Relaxed structures from a DFT study of the aqueous oxidation of the In-P bond of InCl2(H2O)-PH2 (a cluster model of InP) by H2O2; 3 further explicit waters, multistep oxidation

They can include metastable forms and fragments. Learned potentials proposed many of the starting structures.

An intermediate (2 Cl, 12 H, 1 In, 6 O and 1 P atoms, singlet), relaxed in B3LYP-D4 in a continuum of water:
22
pbc="F F F"
O -1.68 -0.578 -2.224
In -1.234 0.853 -0.416
Cl -3.306 2.025 -0.839
Cl 0.597 1.852 -1.704
P -0.814 -1.198 1.046
O -0.779 2.256 1.388
O 0.413 -2.013 0.615
O 0.308 -2.357 -2.095
O 2.433 -0.155 0.269
O 1.553 1.419 2.34
H -0.954 -1.266 -2.282
H -1.699 -0.129 -3.085
H -0.718 -0.785 2.392
H -1.982 -1.993 1.073
H -0.731 3.198 1.158
H 1.784 -0.894 0.36
H 0.041 -3.265 -2.3
H 0.409 -2.329 -1.11
H 2.095 0.368 -0.48
H 1.938 0.866 1.612
H 2.21 2.111 2.51
H 0.117 2.015 1.773

An intermediate (2 Cl, 12 H, 1 In, 6 O and 1 P atoms, singlet), relaxed in B3LYP-D4 in a continuum of water:
22
pbc="F F F"
O -0.12 1.828 1.944
In -1.521 -0.753 -0.578
Cl -1.759 -0.788 -2.989
Cl -3.643 -0.326 0.524
P 0.503 -1.549 0.756
O -2.042 -3.143 -0.686
O -0.991 1.451 -0.577
O 1.277 1.79 -1.937
O 2.979 1.07 0.065
O 1.269 -0.47 1.53
H -0.806 1.691 2.614
H 0.391 0.98 1.914
H 0.065 -2.585 1.61
H 1.355 -2.259 -0.119
H -2.758 -3.367 -1.304
H -0.736 1.693 0.357
H 1.948 1.586 -1.234
H 1.448 2.707 -2.197
H 3.242 1.819 0.622
H 2.386 0.52 0.636
H -0.166 1.616 -1.12
H -2.32 -3.512 0.168

An intermediate (2 Cl, 12 H, 1 In, 6 O and 1 P atoms, singlet), relaxed in B3LYP-D4 in a continuum of water:
22
pbc="F F F"
O -1.166 -0.791 -1.356
In -0.513 1.262 -0.478
Cl -0.622 2.171 -2.816
Cl -0.464 3.395 0.807
P 1.995 0.587 -0.465
O 2.367 -0.71 0.285
O 0.489 -2.583 -0.292
O -2.839 1.416 -0.4
O 1.144 -0.749 2.686
O -1.037 0.123 1.447
H -1.087 -0.805 -2.323
H -0.565 -1.519 -1.017
H 2.774 1.67 0.008
H 2.45 0.525 -1.805
H 1.541 -0.089 3.274
H -3.202 2.235 -0.777
H -3.261 0.695 -0.897
H 0.845 -3.236 -0.912
H 1.71 -0.752 1.869
H 1.248 -1.981 -0.075
H -0.235 -0.194 1.959
H -1.572 -0.67 1.278

An intermediate (2 Cl, 12 H, 1 In, 6 O and 1 P atoms, singlet), relaxed in B3LYP-D4 in a continuum of water:
22
pbc="F F F"
O -0.448 -1.082 -0.637
In 0.172 0.98 -0.742
Cl 0.598 0.943 -3.203
Cl 0.579 3.409 -0.35
P 2.697 0.342 -0.026
O 2.852 -0.759 1.142
O -3.064 -0.949 -0.955
O -2.051 1.511 -0.968
O 0.48 -1.661 1.708
O -0.456 0.907 1.52
H -2.092 -1.151 -0.803
H -0.037 -1.574 -1.364
H 3.49 1.419 0.419
H 3.507 -0.136 -1.079
H 0.076 -1.627 0.779
H -2.261 2.01 -1.774
H -2.592 0.67 -1.004
H -3.512 -1.18 -0.127
H 1.969 -1.172 1.417
H 0.295 -2.532 2.088
H -0.025 1.589 2.06
H -0.176 0.042 1.9

An intermediate (2 Cl, 12 H, 1 In, 6 O and 1 P atoms, singlet), relaxed in B3LYP-D4 in a continuum of water:
22
pbc="F F F"
O -0.562 0.57 1.142
In -0.985 -0.821 -0.43
Cl -0.877 -2.547 -2.218
Cl -3.437 -0.877 0.009
P -1.19 1.172 -2.259
O 2.018 1.876 -0.146
O 0.794 2.551 0.205
O 1.322 -0.708 -0.632
O 0.651 -0.999 2.916
O -0.543 -2.504 1.065
H -1.392 0.899 1.521
H -0.013 -2.116 1.819
H -1.737 2.393 -1.821
H -2 0.897 -3.378
H 2.572 1.98 0.65
H 0.267 -0.286 2.329
H 0.229 1.79 0.593
H 1.644 0.216 -0.473
H -0.005 -3.22 0.691
H 1.612 -0.923 2.819
H 1.64 -0.954 -1.516
H -0.006 1.61 -2.884

An intermediate (2 Cl, 12 H, 1 In, 6 O and 1 P atoms, singlet), relaxed in B3LYP-D4 in a continuum of water:
22
pbc="F F F"
O -1.397 -1.057 1.439
In -0.32 0.849 -1.509
Cl -1.355 2.984 -0.62
Cl -0.137 1.417 -3.864
P 1.865 1.204 -0.128
O -1.989 -0.287 -0.994
O 0.745 -1.231 -1.973
O 0.85 -2.312 0.48
O -0.722 1.435 2.208
O 1.684 1.455 1.431
H -1.724 -0.811 0.515
H 0.701 1.441 1.776
H 2.783 0.145 -0.251
H 2.612 2.294 -0.614
H -1.998 -1.09 -1.538
H 0.22 -1.8 -2.559
H 0.068 -1.903 0.927
H 1.622 -1.975 0.959
H -1.157 1.994 1.535
H -1.04 0.512 2.013
H 0.803 -1.714 -1.1
H -2.113 -1.55 1.867

An intermediate (2 Cl, 12 H, 1 In, 6 O and 1 P atoms, singlet), relaxed in B3LYP-D4 in a continuum of water:
22
pbc="F F F"
O -2.082 -1.949 -0.352
In 0.31 0.955 -0.686
Cl -0.063 3.402 -0.365
Cl 1.933 1.119 -2.601
P 2.415 0.687 0.903
O -1.264 0.37 0.63
O 0.45 -1.362 -1.021
O -1.343 0.868 -2.341
O -0.214 -0.368 2.909
O 2.191 0.359 2.456
H -2.739 -1.839 -1.056
H 1.235 0.041 2.671
H 3.328 -0.278 0.426
H 3.239 1.83 0.908
H -1.877 1.108 0.768
H 0.751 -1.606 -1.911
H -1.959 -1.04 0.047
H -0.985 0.813 -3.244
H -0.67 -0.103 2.045
H -0.293 -1.333 2.962
H -0.46 -1.751 -0.912
H -1.901 0.078 -2.236

An intermediate (2 Cl, 12 H, 1 In, 6 O and 1 P atoms, singlet), relaxed in B3LYP-D4 in a continuum of water:
22
pbc="F F F"
O -0.088 -2.209 0.163
In 1.104 -0.43 -0.648
Cl 0.633 -1.338 -2.901
Cl 3.276 -1.487 -0.125
P 2.195 1.805 -1.723
O -0.962 1.954 -0.109
O -1.001 0.79 -0.962
O -1.159 -0.963 2.281
O 0.725 0.525 1.224
O -2.972 -0.427 0.278
H -0.779 -2.521 -0.446
H -0.557 -1.943 0.998
H 1.359 2.604 -2.525
H 3.285 1.589 -2.588
H -0.312 1.626 0.59
H -1.774 0.265 -0.574
H -0.407 -0.328 2.094
H -1.107 -1.215 3.214
H 2.73 2.761 -0.839
H 1.534 0.884 1.618
H -2.48 -0.671 1.097
H -3.241 -1.272 -0.116

An intermediate (2 Cl, 12 H, 1 In, 6 O and 1 P atoms, singlet), relaxed in B3LYP-D4 in a continuum of water:
22
pbc="F F F"
O -0.691 -1.019 -2.953
In -0.126 0.559 -1.329
Cl 1.707 1.24 -2.875
Cl -1.975 2.013 -2.209
P 0.426 1.941 0.801
O -1.767 -0.691 -0.267
O 0.696 1.158 2.105
O 1.093 -1.28 -0.69
O 2.345 -0.916 1.625
O -1.083 -0.879 2.296
H -0.696 -0.67 -3.861
H -1.579 -1.389 -2.813
H -0.615 2.879 1.002
H 1.5 2.822 0.526
H -2.636 -0.262 -0.331
H -0.443 -0.121 2.337
H 1.593 -1.169 0.173
H 0.537 -2.068 -0.576
H 1.825 -0.113 1.896
H 3.258 -0.609 1.516
H -1.575 -0.779 0.714
H -1.794 -0.65 2.913

An intermediate (2 Cl, 12 H, 1 In, 6 O and 1 P atoms, singlet), relaxed in B3LYP-D4 in a continuum of water:
22
pbc="F F F"
O 1.864 1.425 1.382
In -0.552 -0.398 -1.259
Cl -2.624 -1.788 -1.417
Cl -0.589 0.69 -3.513
P -1.448 1.557 0.199
O 0.182 -1.694 0.482
O 1.641 0.359 -1.051
O 0.62 -2.11 -2.327
O -0.601 -0.677 2.8
O -0.825 1.726 1.602
H 0.904 1.616 1.545
H 2.307 2.287 1.408
H -1.332 2.761 -0.537
H -2.858 1.463 0.295
H 1.151 -1.731 0.529
H 1.858 1.026 -1.721
H 0.485 -2.982 -1.918
H 0.375 -2.224 -3.261
H -0.751 0.245 2.462
H -1.471 -0.994 3.084
H 1.788 0.799 -0.162
H -0.122 -1.358 1.379

The products' complex (2 Cl, 12 H, 1 In, 6 O and 1 P atoms, singlet), relaxed in B3LYP-D4 in a continuum of water:
22
pbc="F F F"
O -1.185 1.599 0.195
In -0.318 -0.311 0.548
Cl 0.481 -0.005 2.895
Cl -2.391 -1.594 1.021
P 1.465 -3.02 1.562
O -2.063 1.368 -2.293
O 0.884 -2.186 0.43
O 0.898 3.137 -0.326
O 1.659 0.581 -0.222
O -0.524 -0.724 -1.69
H -1.873 1.574 -1.332
H -1.791 1.84 0.912
H 0.563 -3.278 2.605
H 2.592 -2.45 2.17
H 1.555 1.571 -0.305
H 0.02 2.697 -0.126
H -3.013 1.182 -2.336
H 0.811 3.497 -1.221
H 2.404 0.436 0.383
H 1.88 -4.275 1.095
H -1.148 -0.046 -2.075
H -0.906 -1.594 -1.889
